Ga3AlNAs3 (Pmm2) / HISS / calculated energy band gap 1.23 eV
vanadium gallium carbide (V2GaC) (R3m) / PBEsol / min. optical phonon freq. at Γ (imag. as negative) 124.7 1/cm / phonon-limited in-plane resistivity ρab at 300 K 11.39 μΩ cm / phonon resistivity ρph parallel to c at T = 300 K 53.61 μΩ cm / e-ph coupling constant 0.225 / electronic mean free path at T = 300 K 8.544 nm
V-Ru-Hg compound VRu2Hg (Fm-3m), at 10 GPa / PBEsol / average volume per atom 14.2 Å^3/atom
Ba2SrPbTeS3 (Pm) / PET-MAD-S 1.6 (machine-learned potential) / G_Hill 22.47 GPa / Hill-averaged Young's modulus 56.76 GPa / highest zone-center phonon frequency of the computed cell 217.2 1/cm / ΔE_mix vs. P2/m Ba2SrPbTe4 and P2/m Ba2SrPbS4 29.97 meV atom⁻¹ / Voigt-Reuss-Hill Poisson ratio ν_VRH 0.263 / longitudinal sound velocity vl (polycrystalline) 3.711 km s⁻¹
Re-Mo-Mn compound ReMo2Mn (F-43m) / PBEsol (remark: not the ground state) / density of electronic states g(E) within roughly 0.2 eV on either side of the Fermi level 1.046 states/eV per atom / average Fermi velocity 2.371 10⁵ m/s / degree of spin polarisation around EF 52.28 % / G_Hill 92.82 GPa / Hill-averaged Young's modulus 249.6 GPa / elastic stiffness coefficient c11 355.1 GPa
Ga5SbAs4 (I-4) / MGGAC / directionally averaged hole effective mass (harmonic mean) 0.188 m0
Ba-Ca compound Ba3Ca (Pm-3m) / PBEsol / volumetric mass density 3.463 g cm⁻³ / average distance from each atom to its closest neighbor 4.247 Å / unit-cell parameter a 6.007 Å / average nearest-neighbor distance at the 12-coordinate Ca site 4.247 Å
cadmium mercury zinc sulfide (Cd2HgZnS4) (R3m), +3% uniaxial strain along [1-100] / HLE17 / calculated Eg (direct) 1.466 eV
Li2Al2Se3Te (C2) / r2SCAN / average volume per atom 24.8 Å^3/atom
Ti3TaSe6Te2 (P2/m), on the lattice of Hf3TaSe6Te2 / r2SCAN+rVV10 / density of electronic states g(E) within roughly 0.4 eV on either side of the Fermi level 0.532 states/eV per atom
Cd3HgZn2Te6 (P3m1) / PBEsol / B0 44 GPa
Hg3Se2Te (P3m1), on the lattice of Cd3Se2Te / r2SCAN (remark: without LO-TO splitting) / top zone-centre optical mode 176 1/cm
rhombohedral Sb (R-3m), +3% biaxial strain in the (10-10) plane / HSE06 / calculated energy band gap 0.00 eV; vs lab value: unstrained Sb (amorphous): band gap 0.1 eV
potassium lutetium gallium oxide (K2LuGaO4) (P2/m) / HSE06+BSE / BSE refractive index at 589 nm 1.967
iron hafnium silicide (Fe4HfSi3) (P4/mmm) / HISS (remark: without LO-TO splitting) / top zone-centre optical mode 486 1/cm
Cd2Y (Fd-3m) / r2SCAN / volumetric mass density 7.272 g cm⁻³ / average distance from each atom to its closest neighbor 3.106 Å / unit-cell parameter a 8.306 Å / average nearest-neighbor distance at the 6-coordinate Cd site 2.937 Å
MoRu2Ni2 (I4mm), +3% shear strain between [001] and [110] / PET-OMat-S (machine-learned potential) / strain energy Es 5.827 meV atom⁻¹ / shear stress σs 4.755 GPa
potassium ruthenium bromide (K2RuBr6) (Fm-3m) / PBEsol / density of electronic states g(E) within roughly 0.2 eV on either side of the Fermi level 0.555 states/eV per atom / degree of spin polarisation around EF -98.95 % / G_Hill 6.58 GPa / Hill-averaged Young's modulus 17.38 GPa / elastic stiffness coefficient c11 21.58 GPa / elastic stiffness coefficient c12 13.52 GPa
calcium copper sulfide (Ca2CuS3) (Immm) / HSE06 / density of electronic states g(E) within roughly 0.2 eV on either side of the Fermi level 0.090 states/eV per atom
SnGe2SiS8 (P-4) / PET-OMat-S (machine-learned potential) / average volume per atom 26.2 Å^3/atom
Au, +3% uniaxial strain along [110], other dimensions held / EAM (force field) / strain energy Es 8.726 meV atom⁻¹ / axial stress under uniaxial loading (tensile positive) 4.899 GPa
Pb4S3Te (C2/m) / HSEsol / calculated energy band gap 0.75 eV
Zn7Se4S2Te (Cm), +3.6% shear strain between [001] and [010] / HSE12s / calculated Eg (direct) 1.966 eV
Li2SnGeBr6 (R3) / PBEsol / elastic stiffness coefficient c13 11.09 GPa / elastic stiffness coefficient c33 25.93 GPa / elastic stiffness coefficient c44 8.07 GPa / Voigt-Reuss-Hill Poisson ratio ν_VRH 0.317 / longitudinal sound velocity vl (polycrystalline) 2.519 km s⁻¹ / polycrystalline shear wave velocity 1.304 km s⁻¹
YScO2S (P4mm) / r2SCAN (remark: without LO-TO splitting) / top zone-centre optical mode 572 1/cm
LiMgCuSn (F-43m) / HISS / Voigt-Reuss-Hill Poisson ratio ν_VRH 0.258 / longitudinal sound velocity vl (polycrystalline) 4.497 km s⁻¹ / polycrystalline shear wave velocity 2.569 km s⁻¹ / Debye temperature (elastic) 332.7 K
Si2ZrTiO8 (Imm2) / HSE06 / calculated energy band gap 3.69 eV
strontium indium tin oxide (SrIn2SnO6) (R-3) / r2SCAN (remark: doubtful) / directionally averaged hole effective mass (harmonic mean) 2.499 m0
ScSeCl (F-43m) / HSE06 / average volume per atom 22.5 Å^3/atom
MnCoPtNi (Pmmm), +0.75% biaxial strain in the (001) plane / LDA / density of electronic states g(E) within roughly 0.2 eV on either side of the Fermi level 1.438 states/eV per atom / average Fermi velocity 2.378 10⁵ m/s / degree of spin polarisation around EF -9.39 % / maximum spin magnetic moment on a single atom 3.233 μB
niobium nitride (Nb3N) (R-3c) / r2SCAN / volumetric mass density 8.161 g cm⁻³ / average distance from each atom to its closest neighbor 2.149 Å / unit-cell parameter a 5.256 Å / unit cell dimension c 14.94 Å / average nearest-neighbor distance at the 2-coordinate Nb site 2.149 Å
Ca3Al2Te6 (R3), -2% biaxial strain in the (0001) plane / PBEsol / average volume per atom 35.5 Å^3/atom